La3SbS5Cl2 (space group Cc) by r2SCAN+rVV10 → mean Bader charge (La) 1.98 e, mean Bader charge (Sb) 1.17 e, mean Bader charge (S) -1.12 e, mean Bader charge (Cl) -0.76 e
La2AgAu3 (space group Imm2) by DFT (r2SCAN) → mean Bader charge (La) 1.66 e, mean Bader charge (Ag) -0.49 e, mean Bader charge (Au) -0.94 e
FeScTeO6 (space group P42nm) by r2SCAN+U → mean Bader charge (Fe) 2.00 e, mean Bader charge (Sc) 2.16 e, mean Bader charge (Te) 3.47 e, mean Bader charge (O) -1.27 e
ZnNiMnF6 (space group P-31c) by r2SCAN+U → mean Bader charge (Zn) 1.51 e, mean Bader charge (Ni) 1.49 e, mean Bader charge (Mn) 1.69 e, mean Bader charge (F) -0.78 e
CdGaSbO5 (space group C2/c) by DFT (r2SCAN) → mean Bader charge (Cd) 1.39 e, mean Bader charge (Ga) 1.96 e, mean Bader charge (Sb) 3.12 e, mean Bader charge (O) -1.29 e
Bi3CuS5 (space group C2/m) by DFT (r2SCAN) → mean Bader charge (Bi) 1.33 e, mean Bader charge (Cu) 0.57 e, mean Bader charge (S) -0.91 e
YbP5 (space group P21) by DFT (r2SCAN) → mean Bader charge (Yb) 1.63 e, mean Bader charge (P) -0.33 e
InGaSe3 (space group C2/m) by r2SCAN+rVV10 → mean Bader charge (In) 1.18 e, mean Bader charge (Ga) 1.04 e, mean Bader charge (Se) -0.74 e